Simulation summary

Sr2NiCu in R3m, no. 160 was studied in DFT-PBEsol, where its energy of formation equals -0.05 eV per atom.
Within DFT-PBEsol, a (1 1 0) slab of Tl2RuCl2Br4 in C2/m, no. 12 (5.7 Å thick film) is found to have a surface energy of 0.06 J/m².
In4Ga3P3As4 in Cm, no. 8 was studied in vdW-DF3-opt2, where its computed gap between filled and empty levels equals 0.000 eV.
Fe4MnSi7 in C2/m, no. 12 (far configuration) was studied in PBEsol+DMFT, where its largest lasting moment of a d shell in the paramagnet equals 3.071 μB and its largest instantaneous moment of a d shell equals 3.329 μB.
Cobalt substituting for iridium (Co_Ir) in L12 VIr3 (1/24 substitution) was studied in HSE12s, where its density of states within about 0.4 eV of the Fermi level equals 0.348 states/eV per atom.
Within DFT (LDA), Sb6S4Te5 in Cm, no. 8 (remark: doubtful: it includes the strain energy of another functional's geometry) is found to have an energy of formation of -0.17 eV per atom.
Arsenic substituting for copper (AsCu) in chalcopyrite copper aluminum diselenide in I-42d, no. 122 (1/10 substitution) was studied in SCAN+rVV10 (remark: doubtful: it includes the strain energy of another functional's geometry), where its substitution energy equals 2.52 eV.
A neutral iron-on-lanthanum antisite (FeLa) in La2FeZnO6 in R-3, no. 148 (supercell of 40 atoms) was studied in PBEsol+DMFT, where its largest lasting moment of a d shell in the paramagnet equals 4.748 μB and its largest instantaneous moment of a d shell equals 4.771 μB.
A (1 0 0) slab of MnIr2Ni6 in P-1, no. 2 (8.6 Å thick film) was studied in DFT-PBEsol (remark: not the ground state), where its density of states within about 0.2 eV of the Fermi level equals 1.695 states/eV per atom, its spin polarisation near the Fermi level equals -19.70 % and its largest spin moment on one atom equals 2.742 μB.
Within DFT-PBEsol, Zr substituting for Ti (5-fold site) in Ti2Ge in P4/nmm (1 in 16) is found to have a density of states within about 0.4 eV of the Fermi level of 0.874 states/eV per atom.
A neutral mercury-on-zinc antisite (HgZn) (site 2 of 4) in ordered Hg0.2Zn0.8S0.4Te0.6 in Cm, no. 8 (supercell size: 30 atoms, reference: pure elements) was studied in DFT-r2SCAN, where its defect formation energy equals 1.09 eV.
Aluminum substituting for antimony (AlSb) in SnSb3 in R-3m, no. 166 (1/24 substitution) was studied in BEEF-vdW (remark: doubtful: it includes the strain energy of another functional's geometry), where its substitution energy equals 0.83 eV.
In3Al2P2N2As in Pm, no. 6 was studied in DFT-PBEsol, where its volume equals 19.3 Å³ per atom.
Within DFT-r2SCAN, Mg5Cu in P-62m, no. 189 is found to have a volume of 19.7 Å³ per atom.
Tantalum substituting for niobium (Ta_Nb) in Nb2VMo5 in I4/mmm, no. 139 (25% Ta substitution) was studied in DFT-HSE06, where its density of states within about 0.4 eV of the Fermi level equals 0.503 states/eV per atom.
Within DFT-PBEsol, tantalum substituting for hafnium (TaHf) (6-fold site) in Hf3Ge2 in P4/mbm, no. 127 (1/18 substitution) is found to have a substitution energy of 0.67 eV.